First-principles data

crystal; space group; system; theory; remark; result; experiment
Al₄B₂As₃Sb₃; Cm; -; r2SCAN+D4; -; "calculated max. energy gap near E_F 0.457 eV; calculated E_gap (HOMO-LUMO) 0.457 eV"; -
ordered Sb₂S₀.₅Te₂.₅; -; bismuth on the tellurium site (site 3 of 3) in a sheet, substitution level 1/10; hybrid DFT (HSE06); doubtful: this method may have relaxed the cell to another structure than the given one; calculated max. energy gap near E_F 0.646 eV; -
GaCuSiSe₄; I4̄; cadmium on the gallium site, substitution level 1/5; hybrid DFT (HSE06); -; "calculated max. energy gap near E_F 2.522 eV; calculated E_gap (HOMO-LUMO) 0.000 eV"; -
SrCaH2B5O10Cl; P1; Al substituting for B (site 5 of 5), 1 in 10; SCAN0; -; "calculated max. energy gap near E_F 7.939 eV; calculated E_gap (HOMO-LUMO) 7.939 eV"; -
chalcopyrite ZnSiAs2; I-42d; Sn substituting for Si, 1 in 8; DFT (PBEsol); -; "calculated max. energy gap near E_F 0.922 eV; calculated E_gap (HOMO-LUMO) 0.922 eV"; undoped ZnSiAs2 (chalcopyrite, I-42d): band gap 1.7 eV (298 K)
Ga7AlAs8; Fmm2; Zn substituting for Ga (site 2 of 3), 1 in 14; BEEF-vdW; -; "calculated max. energy gap near E_F 0.671 eV; calculated E_gap (HOMO-LUMO) 0.000 eV"; -
Mg₂SiO₄; Cmc2₁; zinc on the magnesium site (4-fold site), substitution level 1/12; DD-RSH-CAM; -; "calculated max. energy gap near E_F 8.566 eV; calculated E_gap (HOMO-LUMO) 8.566 eV"; undoped Mg2SiO4 (forsterite, Pnma): band gap 8.7 eV (300 K, normal-incidence specular reflectance)
Ba₄NaB₃N₆; Im3̄m; phosphorus on the nitrogen site, substitution level 1/12; DFT (PBEsol); -; "calculated max. energy gap near E_F 2.040 eV; calculated E_gap (HOMO-LUMO) 2.040 eV"; -
ZnSn₇O₈; Amm2; -; r2SCAN+D3(BJ); -; "calculated max. energy gap near E_F 0.893 eV; calculated E_gap (HOMO-LUMO) 0.893 eV"; -
CaGeTe2; R-3m; As substituting for Te, 1 in 14; DFT-LDA; -; "calculated max. energy gap near E_F 1.490 eV; calculated E_gap (HOMO-LUMO) 0.000 eV"; -
SnCaK₂O₄; P2/m; fluorine on the oxygen site (next to 1 Ca and 2 Sn), substitution level 1/16; DFT (r2SCAN); -; "calculated max. energy gap near E_F 2.374 eV; calculated E_gap (HOMO-LUMO) 0.000 eV"; -
ZnCd₄Mg₃O₈; Pmm2; neutral vacant magnesium site (site 2 of 2), cell size N_atoms = 32; hybrid DFT (HSE06); doubtful: the moment doesn't fit the electron count, so bands are partly filled on this k-mesh; "calculated max. energy gap near E_F 0.745 eV; calculated E_gap (HOMO-LUMO) 0.000 eV; net spin magnetization integrated over the cell 1.5 μB; largest local magnetic moment (spin contribution) 0.217 μB"; -
MgAl2O4; Cmcm; S substituting for O (next to 4 Al), 2.5% S; rev-vdW-DF2; -; "calculated max. energy gap near E_F 4.553 eV; calculated E_gap (HOMO-LUMO) 4.553 eV"; -
TiGeSi₂O₈; Pm; gallium on the germanium site, substitution level 1/4; hybrid DFT (HSE06); -; "calculated max. energy gap near E_F 2.918 eV; calculated E_gap (HOMO-LUMO) 0.000 eV"; -
Mg2PbMnO6; R3; -; hybrid DFT (HSE06); -; "calculated max. energy gap near E_F 2.749 eV; calculated E_gap (HOMO-LUMO) 2.749 eV; largest local magnetic moment (spin contribution) 2.796 μB"; -
rock-salt MgSe; -; nickel on the magnesium site, substitution level 1/27; AM05; doubtful; calculated max. energy gap near E_F 0.685 eV; undoped MgSe (zinc blende, F-43m): band gap 4.05 eV (300 K)